Experiment gives unstrained CsBr (cubic, Pm-3m) a density of 4.44 g/cm³. At the PBEsol level, CsCl-type caesium bromide [Pm-3m, #221] ((110) plane strained biaxially by +1.2%) shows a calculated density of 4.543 g/cm^3, an avg. NN distance rNN of 3.672 angstrom, a shortest Br nearest-neighbour distance of 3.672 angstrom, a d_max from Br to its first coordination shell of 3.722 angstrom and an out-of-plane strain ε⊥ for the (110) orientation of -0.837 %.
At the PBE+D3(BJ) level, In2NP [P-6m2] shows a calculated density of 4.688 g/cm^3, an avg. NN distance rNN of 2.298 angstrom, a unit cell dimension a of 3.981 angstrom, a c-axis length of 7.088 angstrom and a mean In-site bond distance (CN = 3) of 2.298 angstrom.
At the LDA level, Si₃Sn [P3m1, #156] shows a calculated density of 3.699 g/cm^3, an avg. NN distance rNN of 2.402 angstrom, a unit cell dimension a of 3.986 angstrom, a c-axis length of 6.621 angstrom and a mean Sn-site bond distance (CN = 4) of 2.522 angstrom.
At the r2SCAN level, S₄Se₃Zn₇ [R3m, #160] (ordering with R3m symmetry, 43% of pairs unlike) shows a calculated density of 4.675 g/cm^3, an avg. NN distance rNN of 2.356 angstrom, a unit cell dimension a of 3.893 angstrom and a c-axis length of 66.81 angstrom.
According to PBE, Pd₂Pt [Immm, #71] has a calculated density of 14.69 g/cm^3, an avg. NN distance rNN of 2.784 angstrom, a unit cell dimension a of 2.786 angstrom, a lattice constant b of 3.950 angstrom, a c-axis length of 8.379 angstrom and a mean Pd-site bond distance (CN = 12) of 2.791 angstrom.
At the PBE level, AgFeMnO₄ [Imma, #74] (remark: not the ground state) shows a calculated density of 5.750 g/cm^3, an avg. NN distance rNN of 1.990 angstrom, a unit cell dimension a of 5.942 angstrom, a lattice constant b of 6.093 angstrom, a c-axis length of 9.018 angstrom and a mean Ag-site bond distance (CN = 4) of 2.198 angstrom.
At the PBE level, Ge₂HfO₈Ta [C222, #21] shows a calculated density of 6.761 g/cm^3, an avg. NN distance rNN of 1.987 angstrom, a unit cell dimension a of 5.510 angstrom, a lattice constant b of 10.24 angstrom, a c-axis length of 5.509 angstrom and a mean Ta-site bond distance (CN = 6) of 2.002 angstrom.
At the PBE level, dilithium tungstate [Fd-3m, #227] shows a calculated density of 5.581 g/cm^3, an avg. NN distance rNN of 1.902 angstrom, a unit cell dimension a of 8.540 angstrom and a mean Li-site bond distance (CN = 6) of 2.166 angstrom.
Experimentally, ZrN (Fm-3m) has a density of 7.349 g/cm³ (NaCl type, X-ray density) and a = 4.577 Å (fcc). According to PBE, B1 zirconium(III) nitride has a calculated density of 7.198 g/cm^3, an avg. NN distance rNN of 2.298 angstrom, a unit cell dimension a of 4.596 angstrom and a mean Zr-site bond distance (CN = 6) of 2.298 angstrom.
According to PBE, Sc3TaO7 [Cmmm] has a calculated density of 5.354 g/cm^3, an avg. NN distance rNN of 2.036 angstrom, a unit cell dimension a of 7.008 angstrom, a lattice constant b of 10.12 angstrom, a c-axis length of 3.742 angstrom and a mean radius of the first coordination shell around the scandium site of 2.263 angstrom.
According to PBE, InSbSeTe₂ [Imm2, #44] has a calculated density of 6.337 g/cm^3, an avg. NN distance rNN of 3.044 angstrom, a unit cell dimension a of 4.383 angstrom, a lattice constant b of 6.109 angstrom, a c-axis length of 22.34 angstrom and a mean In-site bond distance (CN = 6) of 3.107 angstrom.
According to rVV10, WTi3Te8 [P-6m2] has a calculated density of 6.649 g/cm^3, an avg. NN distance rNN of 2.806 angstrom, a unit cell dimension a of 3.746 angstrom, a c-axis length of 27.71 angstrom and a mean Ti-site bond distance (CN = 6) of 2.809 angstrom.